DFT-PBEsol gives a sheet of ZrS2 an average in-plane Young's modulus of the sheet of 75.48 N/m.

DFT-PBE gives a sheet of PtSe2 (remark: doubtful: the result may have an error that comes from the set-up or the analysis) an average in-plane Young's modulus of the sheet of 53.59 N/m.

DFT-PBEsol predicts that a sheet of InGaSe2 has an average in-plane Young's modulus of the sheet of 59.15 N/m.

PET-OMAD-S (machine-learned potential) gives a sheet of SnSe2 an average in-plane Young's modulus of the sheet of 52.39 N/m.

MACE-MPA-0 (machine-learned potential) predicts that a sheet of FeCl2 has an average in-plane Young's modulus of the sheet of 34.92 N/m.

DFT-PBE predicts that a sheet of ordered InSe0.5S0.5 has an average in-plane Young's modulus of the sheet of 48.80 N/m and a hole conductivity effective mass (directional harmonic mean) of 4.498 m_0.

DFT (LDA) gives a sheet of ZnCl2 an average in-plane Young's modulus of the sheet of 43.50 N/m.

SevenNet-l3i5 (machine-learned potential) predicts that a sheet of PtTe2 has an average in-plane Young's modulus of the sheet of 18.66 N/m.

DFT-PBEsol predicts that a sheet of SnSb2Te4 has an average in-plane Young's modulus of the sheet of 77.97 N/m.

PET-OMat-S (machine-learned potential) gives a sheet of WTaS3Se an average in-plane Young's modulus of the sheet of 85.82 N/m.

DFT-PBEsol gives a sheet of Ge2In2S5 an average in-plane Young's modulus of the sheet of 125.3 N/m.

DFT (LDA) predicts that a sheet of HfS2 has an average in-plane Young's modulus of the sheet of 83.62 N/m.

DFT-PBE predicts that a sheet of ordered MoS1.5Se0.5 has an average in-plane Young's modulus of the sheet of 121.3 N/m.

DFT-PBE gives a sheet of BiInSe2Te an average in-plane Young's modulus of the sheet of 36.53 N/m.

DFT-PBE gives a sheet of TiS2 an average in-plane Young's modulus of the sheet of 69.26 N/m.

AM05 predicts that a sheet of NaSbBr4 has an average in-plane Young's modulus of the sheet of 13.74 N/m.